Calculated properties

## SrGe4O9 in P321
HSE06 results
theoretical band gap: 5.16 eV

## CaLaRh2Al4 in P21/m
PBEsol results
theoretical band gap: 0.00 eV